Simulation summary

- NH2 adsorbed on clean tetragonal W2N(001) (β-Mo2N type), associative (non-dissociative) adsorption at 0.68 nm⁻²: RPBE (remark: the surface is metastable, as it has a lower form) minimum N-W distance between adsorbate N and surface W 2.22 Å